Computed values

harmonic transition-state theory on rev-vdW-DF2 gives Rh–CH$_{2}$CHCHCH bond cleavage in adsorbed Rh(CH$_{2}$CHCHCH), giving Rh* + CH$_{2}$CHCHCH*, on Rh(100) (remark: this method missed its lab check on barriers) a log10(k$_{f}$/s⁻¹) at 200 °C of 9.1, a log10(k$_{f}$/s⁻¹) at 300 °C of 9.7, a log10(k$_{f}$/s⁻¹) at 400 °C of 10.1 and a log10(k$_{rev}$/s⁻¹) at 300 °C, per site at unit coverages of 9.6.